A Si dangling bond (backed by two Si and one O) with added F (charge 0; 0.2 Å into the Si from the interface; nearest its centre are F at 0.8 Å, Si at 0.8 Å and O at 2.0 Å) in a stack of structural model 3 of SiO2 on (001)-oriented Si was studied in PBEsol on HSE06 geometries (remark: atoms' shifts narrowly missed their lab check; one small model of the interface), where its defect-induced initial-state Si 2p core-level shift for one atom 0.8 Å from the defect center equals 0.81 eV, its defect-induced initial-state O 1s core-level shift for one atom 2.0 Å from the defect center equals 0.17 eV, its defect-induced initial-state Si 2p core-level shift for one atom 2.6 Å from the defect center equals 0.01 eV, its defect-induced initial-state Si 2p core-level shift for one atom 2.9 Å from the defect center equals 0.07 eV, its defect-induced initial-state O 1s core-level shift for one atom 2.9 Å from the defect center equals -0.11 eV and its defect-induced initial-state Si 2p core-level shift for one atom 3.2 Å from the defect center equals 0.08 eV.